N12 predicts that a two-dimensional (2D) nanosheet of CS₂Ta₂ has a work function φ of 5.22 eV.
r²SCAN predicts that orthorhombic SeTeW [Pmmn, orthorhombic] (remark: doubtful: it includes the strain energy of another functional's geometry) has an enthalpy of formation of -0.33 eV atom⁻¹.